Calculated properties

carbon (C) (space group Fd-3m, no. 227), Ag_C, charge -1, spin 1, about C3v symmetry, nucleus: C with 4 C at 1.50 to 1.57 Å, 2.56 Å from the atom with the most spin, mean of 6 alike
functional: DD-PBE0 on HSE06 geometries
isotropic ¹³C hyperfine coupling a: -6.84 MHz
axial ¹³C hyperfine coupling b (A∥ = a + 2b): 0.60 MHz
net spin on the atom (in its Voronoi cell): 0.007 electrons

CH3C* dissociating to CH2C* + H* on Al/Cu-terminated η2-CuAl(001) (b < c < a)
functional: harmonic transition-state theory on r2SCAN+rVV10//rev-vdW-DF2
remark: the same calculation in rev-vdW-DF2 missed its lab check on barriers
log10 of the forward rate constant in s⁻¹ (200 °C): -0.4
log10 of the forward rate constant in s⁻¹ (300 °C): 1.8
log10 of the forward rate constant in s⁻¹ (400 °C): 3.3
log10 of the backward rate constant in s⁻¹ (300 °C, per site at unit coverages): 7.4